monoclinic Sn2Ge4Se2Te3S in No. 8 by PBEsol (remark: doubtful: the cell and its end members may not have kept one structure) -> E_mix (ref. SnGe2SeTe2 and SnGe2SeS2, both P3m1) 17.05 meV per atom